First-principles data

Formula & Case & Theory & Remark & N 1s ΔBE vs. N bonded to 2 C and Al in the gas-phase TDMAA monomer [eV] & Initial-state part of the N 1s shift (relative to N bonded to 2 C and Al in gaseous Al(NMe2)3) [eV] & Final-state (screening) part of the N 1s shift (relative to N bonded to 2 C and Al in gaseous Al(NMe2)3) [eV] \\
\hline
non-crystalline SiO$_{2}$ carrying 4.1 OH per nm² of surface & N atom (in C6H20AlN3; bonded to H, 2 C and Al; donating an H bond to O) of reacted Al(NMe2)3 (turned into C6H20AlN3 (with H2 from the slab, on O)), θ = 0.69 nm⁻² & r2SCAN ΔSCF on r2SCAN+rVV10 geometries & not checked against measurements; one small patch, and a learned potential made the glass; the surface is metastable, as it has a lower form; other products may be lower & 2.62 & 2.92 & -0.30 \\